DFT results

r2SCAN+SOC gives AlCuTa in P4/nmm, tetragonal a density of states within about 0.2 eV of the Fermi level of 0.496 states/eV per atom.
r2SCAN predicts that Ge3Si2C in I-4m2, tetragonal (at 5 GPa) has a change in volume of -4.379 %.